Calculated properties

- a-InGaZnO₄, H atom (neighbours Ga at 1.63 Å (which has 4 O), In at 2.24 Å (5 O); nearest O at 2.49 and 2.52 Å) at an O vacancy holding one H (charge -1; as H on metal; the missing O was bonded to 2 Ga and 1 Zn; nearest metals In at 2.0 Å, In at 2.1 Å, In at 2.4 Å, Ga at 2.8 Å and Ga at 3.5 Å): HSE06 on r²SCAN geometries (remark: such values missed their lab check, which had only other elements; a learned potential made the glass; it may ionize in a larger cell; metals trap two of the electrons, and in HSE06 such forms are almost never as stable as charge +1) quadrupole coupling C_Q of ²H 0.049 MHz, field-gradient asymmetry η 0.26
- Si(111), with one F on each top Si atom, etch step (*Si)3Si• + SF6(g) → (*Si)3SiF + SF5(g) (the dangling bond taking F from SF6), 1.15 nm² cell: rev-vdW-DF2//r²SCAN+rVV10 (remark: not checked against measurements) adsorption energy before reaction (negative if bound) -0.16 eV, reaction energy (from the separated reactants to the separated products) -1.54 eV, reaction energy (from the separated reactants to the adsorbed products, before desorption) -1.68 eV, desorption energy of the gaseous product 0.14 eV
- gas-phase dissociative ionization e⁻ + MoCpF → MoF⁺ + Cp + 2 e⁻: B2GP-PLYP-D3(BJ)//ωB97X-D3(BJ) (remark: not checked against measurements) thermochemical threshold energy at 0 K 12.18 eV
- single gold atom on the (111) face of nickel: RPBE (remark: the same calculation in r2SCAN+rVV10 missed its lab check on barriers) hopping diffusion barrier in the easiest direction 0.077 eV
- Gd/Nb co-substituted Pca2₁ HfO₂ (Gd on 3.12% of cation sites, Nb on 3.12% of cation sites), zero pressure, single Hf₃₀GdNbO₆₄ SQS realization, uniform (no nucleation or domain walls) switching via Pbcm with through-plane O displacement past the cations: DFT-PBEsol (remark: not checked against measurements) switching barrier 161.1 meV per formula unit, energy of the reversed state relative to the start, with the dopants left in place 0.5 meV per formula unit, spontaneous polarization (half the charge switched along c) 67.6 μC/cm²
- quartz (SiO₂) (P3₂21), Al at the Si position paired with Ge at the Si position, charge 0, spin 1/2, about C1 symmetry, nucleus: O with 1 Si at 1.59 Å and 1 Al at 1.69 Å, 2.72 Å from the atom with the most spin: r²SCAN on HSE06 geometries (remark: HSE06, which gave the structure, may spread the hole too far) quadrupole coupling eQVzz/h of ¹⁷O -2.92 MHz, net spin on the atom (in its Voronoi cell) 0.088 electrons
- Al(C₂H₅)Cl* -> Al(C₂H₅)* + Cl* on γ-TiAl(110) with Al termination: rev-vdW-DF2 (remark: this method puts whole depositions too far uphill) reaction energy (each species adsorbed separately) 0.15 eV
- a-MoO₃ surface (4.1 OH nm⁻²) representing the native oxide of molybdenum, reaction [C4H9O3P]H* + MoO2Cl2 → [C4H9O3P]MoO2Cl* + HCl at a full inhibitor layer of butylphosphonic acid (bound by BuPO3H2 + OH* → PC4H10O3* + H2O; 3.4 per nm²), less one molecule per cell,, lateral cell area: 1.46 nm²: r²SCAN+rVV10 (remark: not checked against measurements; one patch of a glass that a learned potential made; the reference layer relaxed to a lower form) reaction energy (from the separated reactants to the adsorbed products) -0.51 eV
- Si-terminated TiSi(210) slab with CH₃NCH adsorbed (bulk axes b < c < a): r²SCAN+rVV10//rev-vdW-DF2 (remark: the same calculation in rev-vdW-DF2 missed its lab check) formation energy (against CH4(g), NH3(g) and H2(g)) 2.24 eV
- bare Ru(0001) surface, (cyclopentadienyl)tris(dimethylamido)hafnium adsorbed on a full inhibitor layer of acetylacetone (enol) (bound by Hacac → C5H7O2* + ½ H2; 2.5 per nm²), less one molecule per cell,, lateral cell area: 1.57 nm²: transition-state theory on rev-vdW-DF2//r²SCAN+rVV10 (remark: not checked against measurements; with estimated vibrations) Arrhenius activation energy of molecular desorption (250 °C) 0.82 eV, log10 of the rate constant of molecular desorption in s⁻¹ (150 °C) 9.3, log10 of the rate constant of molecular desorption in s⁻¹ (250 °C) 11.2, log10 of the rate constant of molecular desorption in s⁻¹ (350 °C) 12.4
- H-covered Ge(110), reaction H* + H* → H2(g) (recombinative desorption) at two top atoms that surface each other across a trough (Ge-H and Sn-H), 1.36 nm² cell: HSE06-D3(BJ)//r²SCAN+rVV10 (remark: r2SCAN+rVV10 missed its lab check on barriers) activation barrier 1.39 eV, reverse barrier (from the adsorbed products) 0.04 eV, overall barrier (largest rise from any state to a later one, desorption included) 1.44 eV
- an O vacancy holding two H in amorphous Ga-Zn oxide (Ga:Zn = 5:1), mean over sites: r²SCAN + transition-state theory (remark: a learned potential made the glass; not checked against measurements) log10 of the lowest-barrier hop's rate per second (charge 0, from two H on metals to H2, at 100 °C) -5.1, log10 of the lowest-barrier hop's rate per second (charge 0, from two H on metals to H2, at 250 °C) 0.1, log10 of the lowest-barrier hop's rate per second (charge 0, from two H on metals to H2, at 400 °C) 3.0
- gas-phase ion-pair formation e⁻ + GeMe3(OH) → GeMe3⁺ + OH⁻ + e⁻: r²SCAN-D4//ωB97X-D3(BJ) (remark: not checked against measurements) thermochemical threshold energy at 0 K 9.14 eV
- Ni adsorbed on free-standing monolayer 1T-PtS₂: dielectric-dependent range-separated hybrid r²SCAN (remark: the same atoms are lower as another defect; such values missed their lab check) transition level above valence band (+1/0) 1.60 eV, transition level below conduction band (+1/0) 1.56 eV, transition level relative to the vacuum level (+1/0) -5.67 eV, transition level above valence band (0/-1) 2.26 eV, transition level below conduction band (0/-1) 0.90 eV, transition level relative to the vacuum level (0/-1) -5.00 eV
- the aqueous equilibrium [In(C6H6O7)(H2O)4]⁺ ⇌ [In(C6H5O7)(H2O)3] + H2O + H⁺, ligand, in any protonation state: citrate: PBE0-D3(BJ)/SMD//B3LYP-D4 with no outer waters and a literature proton hydration energy (remark: the same calculation in ωB97M-V/SMD missed its lab check; the method's mean absolute error on like measurements is 4.1 log units) pKa at 25 °C -3.0
- Cu2O (Pn-3m), interstitial Na, with the pure elements as reservoirs: rev-vdW-DF2 with HSE06 band edges (remark: a lower state may be missing; not checked against measurements) formation energy with Fermi level in mid gap 0.43 eV, most stable charge with Fermi level in mid gap 1 e
- 0.25 ML O(fcc)/Ir(111)-(2×2), Cl atom (bonded to Zr, and to Ir of the surface; one of 2 alike) of intact adsorbed ZrCl4, θ = 0.98 nm⁻²: r²SCAN+rVV10 bond length Cl-Zr 2.57 Å, bond length Cl-Ir (to the surface) 2.43 Å, height above the adsorbate-free surface's top heavy atom 1.2 Å
- reaction Ti(N(CH3)2)2Cl2(g) + 15/4 [AlH(CH3)2]2(g) → Al3Ti(s) + 2 Al(N(CH3)2)(CH3)2(g) + 2 Al(CH3)2Cl(g) + 1/2 AlH2(CH3)(g) + 13/2 CH4(g): ωB97M(2) with measured sublimation enthalpies and rev-vdW-DF2's formation energy of the solid (remark: the same calculation in ωB97M-V missed its lab check) reaction enthalpy at 298 K -2.56 eV
- MgO (Fm3̄m), interstitial Ti: DFT-HSE06 (remark: a lower state may be missing; the guest may have taken a host atom's site; a further charge may be stable; this method missed its lab check) highest stable charge 4 e
- gas-phase ligand-exchange reaction Ta(CH₃)₃Cl₂ + Al(CH₃)₃ → Ta(CH₃)₄Cl + Al(CH₃)₂Cl: collision-limit rate theory on CCSD(T)//ωB97X-D3(BJ) (remark: not checked against measurements; no saddle was found, and the real rate may be far lower) log10 of an upper bound on the rate constant in cm³ molecule⁻¹ s⁻¹ (100 °C, high-pressure limit) -11.7, log10 of an upper bound on the rate constant in cm³ molecule⁻¹ s⁻¹ (200 °C, high-pressure limit) -10.9, log10 of an upper bound on the rate constant in cm³ molecule⁻¹ s⁻¹ (300 °C, high-pressure limit) -10.4, log10 of an upper bound on the rate constant in cm³ molecule⁻¹ s⁻¹ (400 °C, high-pressure limit) -10.1
- amorphous gallium-zinc oxide with a cation ratio of Ga:Zn = 1:2: DFT-r2SCAN (remark: a learned potential made the glass) electronic dielectric constant 3.76, density 5.14 g/cm³
- α-Al2O3 (R-3c), vacancy of O next to interstitial H, in its lowest form at each charge: DFT-HSE06 (remark: not checked against measurements) relaxation volume (charge -3, Fermi level at the valence band top) 16.1 Å³, relaxation volume (charge -3, Fermi level at the conduction band bottom) -8.6 Å³, slope of the formation energy with tensile biaxial strain in the (001) plane (charge -3, Fermi level at the valence band top) -694 meV/%, slope of the formation energy with tensile strain under uniaxial stress along [100] (charge -3, Fermi level at the valence band top, minimum over orientations) -387 meV/%, slope of the formation energy with tensile strain under uniaxial stress along [100] (charge -3, Fermi level at the valence band top, maximum over orientations) -72 meV/%
- gas-phase dissociative electron attachment e⁻ + SiH3(NHtBu) → SiH3⁻ + NHtBu: PBE0-D3(BJ)//ωB97X-D3(BJ) (remark: not checked against measurements) thermochemical threshold energy at 0 K 2.60 eV
- MoSi₂ (I4/mmm), C11b phase, under uniaxial tensile stress along [110]: DFT-r2SCAN (remark: past the first instability in r2SCAN) volume change (at 12.5% tensile strain) 9.9 %, volume change (at 15% tensile strain) 12.0 %, volume change (at 17.5% tensile strain) 14.2 %, volume change (at 20% tensile strain) 16.2 %, volume change (at 22.5% tensile strain) 18.2 %, volume change (at 25% tensile strain) 20.2 %